First-principles data

Au2ZrSn (P4/mmm, No. 123) by r2SCAN => volume 19.7 Å³ per atom
Ba2Pd4AgIn3 (P-4m2) by r2SCAN => volume 24.3 Å³ per atom
Zr2NbZn6 (P6/mmm) by r2SCAN => volume 16.4 Å³ per atom
Pb5GeBr12 (C2/m, No. 12) by r2SCAN+rVV10 => volume 34.1 Å³ per atom
Mg4Ga2Al (P-1) by r2SCAN => volume 19.8 Å³ per atom
FrCm(SO4)2 (P-3, No. 147) by r2SCAN => volume 18.9 Å³ per atom
Ba4As2IBr (P2/m) by r2SCAN+rVV10 => volume 39.8 Å³ per atom
La4As3O4 (Amm2, No. 38) by r2SCAN => volume 21.4 Å³ per atom
Hf5CoZn4 (P4/mmm, No. 123) by r2SCAN => volume 17.3 Å³ per atom
Rb2Np3HfO12 (R-3m, No. 166) by r2SCAN+U => volume 18.1 Å³ per atom
Mg3Pd2Sn (Cmmm, No. 65) by r2SCAN => volume 17.7 Å³ per atom
Ag2PtI5 (Cm, No. 8) by r2SCAN+rVV10 => volume 31.4 Å³ per atom
Ta4Mo3Pt (Pmmm) by r2SCAN => volume 16.6 Å³ per atom
BaCa2Al9 (R-3m, No. 166) by r2SCAN => volume 21.4 Å³ per atom
La4Ni2Cu5 (P2/m) by r2SCAN => volume 21.1 Å³ per atom
NiSnAs (P2_1/c, No. 14) by r2SCAN => volume 18.0 Å³ per atom